Computed values

crystal, space group, case, method, result
orthorhombic Ti₂NbAl₉, Fmmm, -, r2SCAN, electron-phonon coupling constant λ 0.151; electrons' mean free path at 300 K 15.57 nm
tetragonal MgIn₂Se₄, P4̄2m, -, r2SCAN, shear modulus (Hill average) 17.56 GPa; Young's modulus (Hill average) 45.09 GPa; elastic constant C11 50.50 GPa; elastic constant C12 33.71 GPa; elastic constant C13 25.85 GPa
trigonal TaZr₂Si₃C₆, P3m1, -, PBEsol, lowest optical phonon at the zone centre (negative if imaginary) -26.37 cm⁻¹
monoclinic SrPb₂SiCl₂, C2/m, -, PET-MAD-S 1.6 (machine-learned potential), highest zone-centre vibration of the computed cell 330.1 cm⁻¹
β-BaZrP₂O₈, -, -, r2SCAN, volume 15.1 Å³ per atom
InGaAlBAsN3, P1, -, PBEsol, density 5.607 g/cm³; mean distance to the nearest neighbour 1.821 Å; lattice constant a 4.685 Å; lattice constant b 4.720 Å; lattice constant c 5.530 Å; mean distance from As to its nearest neighbour 2.101 Å
tetragonal ordered MgMnSn₀.₂₅Si₀.₅Ge₀.₂₅, I4mm, -, PBEsol, volume 16.2 Å³ per atom
trigonal Ga₃P₂As, P3m1, (0001) in-plane biaxial strain of -2.25%, MS2, "energy relative to the unstrained cell 13.81 meV/atom; mean in-plane stress, positive in tension -4.676 GPa"
triclinic ordered MgAl₀.₂₅Ga₀.₇₅AsO, P1, -, DD-r²SCANH, calculated band gap 2.25 eV
tetragonal MgZn₈, I4/mmm, -, PET-OMat-S (machine-learned potential), lowest optical phonon at the zone centre (negative if imaginary) 65.56 cm⁻¹
rhombohedral Cd₄SnTe₅, R3̄m, -, r2SCAN, density of states within about 0.2 eV of the Fermi level 0.167 states/eV per atom
Zr2Fe2Al, Immm, -, v2-sregTM, calculated band gap 0.00 eV